At the TASK level, oxygen vacancy with 2 incorporated hydrogen atoms near the interface of amorphous La2O3 on amorphous SiO2 (1.6 Å into the amorphous SiO2 from interface 1) (remark: one site in one model; a metastable level in HSE06; the passivant doesn't stay bonded at the defect; the defect moves or rebonds away from this site; an unsure charge correction; its depth differs with its charge; the same calculation in HSE06 missed its lab check) shows a defect level (+4/+2) above E_V of a-La2O3 of 3.17 eV.
According to TASK, V_O with added N near the a-La2O3/a-HfO2 interface (0.5 Å into the amorphous HfO2 from interface 1) (remark: one site in one model; a metastable level in HSE06; includes a wider rearrangement of the stack; the same calculation in HSE06 missed its lab check) has a defect level (+3/+2) above E_V of a-La2O3 of 0.94 eV, a defect level (+2/+1) above E_V of a-La2O3 of 0.56 eV and a defect level (+1/0) above E_V of a-La2O3 of 1.17 eV.